{"formula": "BN", "sg": "F-43m", "case": "C on N's site next to a vacancy of N, charge 0, Cs symmetry", "xc": "RPBE at r2SCAN's lattice", "mean distance from C to 3 B neighbours (for the defect's C) [Å]": 1.539}